formula; symmetry; case; functional; result
cesium uranate; Cmmm; -; HSE06; maximum distance from Cs to its first-shell neighbors 3.082 angstrom
ordered Cs₂AgP₀.₅As₀.₅; Amm2; +0.8% isotropic strain within the (100) plane; HSE06; "maximum distance from Cs to its first-shell neighbors 4.490 angstrom; strain along the (100) plane normal -0.768 %"
ordered CsCaAs₀.₂₅P₀.₂₅Sb₀.₅; Aem2; -; r²SCAN; maximum distance from Cs to its first-shell neighbors 4.719 angstrom
CsO2Cl; Cmcm; -3% biaxial strain in the (100) plane; HSE06; "maximum distance from Cs to its first-shell neighbors 3.327 angstrom; strain along the (100) plane normal 2.713 %"
Cs₂Te₃; Cmc2₁; uniaxially strained by -2% along [100]; r²SCAN; "maximum distance from Cs to its first-shell neighbors 4.181 angstrom; average transverse strain 0.602 %"
gamma-cesium lead iodide; -; +0.75% isotropic strain within the (001) plane; HSE06; maximum distance from Cs to its first-shell neighbors 4.565 angstrom
Cs₂Li₂O₄Rh; Immm; +2% isotropic strain within the (001) plane; r²SCAN; "maximum distance from Cs to its first-shell neighbors 3.692 angstrom; strain along the (001) plane normal -1.040 %"
ordered Cs₁.₅Rb₀.₅IrClBr₅; Pmm2; pressurized to 2 GPa; r²SCAN; "maximum distance from Cs to its first-shell neighbors 3.667 angstrom; relative change in volume ΔV/V_0 -10.62 %"
CsAlS2; C2/c; -0.75% uniaxial strain along [010]; HSE06; "maximum distance from Cs to its first-shell neighbors 3.788 angstrom; average transverse strain 0.183 %"
ordered Cs₀.₄Na₀.₂Li₀.₄Br; P1; -; GGA-PBEsol; maximum distance from Cs to its first-shell neighbors 3.703 angstrom
Br₄Cl₂CsLiTe; C2; pressurized to 4 GPa; HSE06; "maximum distance from Cs to its first-shell neighbors 3.400 angstrom; relative change in volume ΔV/V_0 -19.94 %"
CsTiSe2; C2/c; -3% biaxial strain in the (100) plane; HSE06; "maximum distance from Cs to its first-shell neighbors 3.951 angstrom; strain along the (100) plane normal 2.688 %"
AlCsTe₂; Immm; pressurized to 2 GPa; HSE06; "maximum distance from Cs to its first-shell neighbors 3.896 angstrom; relative change in volume ΔV/V_0 -15.23 %"
Cs₂NiRh₂S₄; Cmme; -1.6% isotropic strain within the (001) plane; HSE06; maximum distance from Cs to its first-shell neighbors 4.141 angstrom
ordered Cs₀.₅K₀.₅ZnSb₀.₇₅P₀.₂₅; Cm; uniaxially strained by +1.6% along [001]; HSE06; "maximum distance from Cs to its first-shell neighbors 4.576 angstrom; average transverse strain -0.284 %"